Calculated properties

Crystal & Symmetry & Method & Result \\
\hline
As1 Cd1 P1 Sn1 & I212121, no. 24 & r²SCAN+rVV10 & magnetization M 0.0 μB/atom \\
FeAl8(AsO4)9 & C2 & r²SCAN+U & mean atomic volume 14 Å3/atom \\
ScNiAl & P-62m & r2SCAN & current spin polarization (I_maj − I_min)/(I_maj + I_min) 0.00 %; minimum plasma frequency over all directions 3.63 eV; maximum directional plasma frequency ω_p,max 5.52 eV; resistivity–mean free path product 10.9 10⁻¹⁶ Ω m²; (ρλ)_min (best transport axis) 7.0 10⁻¹⁶ Ω m²; ρλ figure of merit along the least favorable axis 15.1 10⁻¹⁶ Ω m² \\
Ag2BeSnSe4 & I-4 & HSE06 & calculated minimum direct band gap 1.43 eV \\